TiBr2I2 (Cmmm, No. 65), +3.6% shear strain between [001] and [100] | rev-vdW-DF2 (remark: doubtful: the gap is so narrow that the bands may be inverted) | electron effective mass m*: 0.42 m₀
LaYSiN2O2 (P3m1, No. 156), on the lattice of LaYCN2O2 | LAK | electron effective mass m*: 0.49 m₀
BiBr2I (C2/m, No. 12) | LDA | electron effective mass m*: 0.62 m₀
K2LaNb5O15 (P4/mbm, No. 127) | r²SCAN | electron effective mass m*: 0.83 m₀
Ba3CaW2O6F8 (P1) | LDA (remark: doubtful) | electron effective mass m*: 2.84 m₀
GeClBr (C2/m, No. 12), at 4 GPa | GAM | electron effective mass m*: 0.43 m₀
zinc blende AlN | r²SCAN | electron effective mass m*: 0.37 m₀
greenockite (CdS), +1% uniaxial strain along [1-100] | GGA-PBEsol | electron effective mass m*: 0.12 m₀ [lab value: unstrained CdS (P63mc): electron mass = 0.2 m_e (0 K)]
WMo3S6Se2 (Imm2, No. 44), +3.6% shear strain between [001] and [100] | rev-vdW-DF2 (remark: doubtful) | electron effective mass m*: 0.67 m₀
GaB4As3PSb (P1), at 12 GPa | LDA (remark: doubtful) | electron effective mass m*: 0.30 m₀
Sb2O3 (P21/m, No. 11) | r2SCAN+D3(BJ) | electron effective mass m*: 1.54 m₀
Mg5Hg2Se7 (R3m, No. 160) | PBEsol+D3 | electron effective mass m*: 0.10 m₀
alpha-NiMoO4 (C2/m, No. 12), +2.4% biaxial strain in the (001) plane, other dimensions held | r²SCAN (remark: doubtful) | electron effective mass m*: 1.89 m₀
Ge3C4 (C2/m, No. 12) | GGA-PBEsol | electron effective mass m*: 0.36 m₀
K3Na2AuO2Te (P-4m2) | HSE | electron effective mass m*: 1.00 m₀
Zr3Si4C7 (R3m, No. 160) | r²SCAN | electron effective mass m*: 0.57 m₀
AuScSe2 (P3m1, No. 156) | MGGAC | electron effective mass m*: 0.91 m₀
Cu2HgTiS4 (I-42m, No. 121) | HSE | electron effective mass m*: 0.64 m₀
GeF4 (C2/c, No. 15) | rVV10 | electron effective mass m*: 0.71 m₀
BI3 (P63/m, No. 176) | HSE06+D3 (remark: doubtful: two programs disagree under rev-vdW-DF2) | electron effective mass m*: 1.99 m₀
NaBa2O6Br (Fm-3m, No. 225) | GGA-PBEsol | electron effective mass m*: 0.46 m₀
Mg2In2S3Te2 (P-3m1, No. 164) | rev-vdW-DF2 | electron effective mass m*: 0.30 m₀
C8H6S2 (P21/c, No. 14), -0.75% uniaxial strain along [001] | SCC-DFTB+LJ (tight binding) | electron effective mass m*: 7.59 m₀
C10H8N2 (P21/c, No. 14), at 3 GPa | HSE06+D3 | electron effective mass m*: 3.78 m₀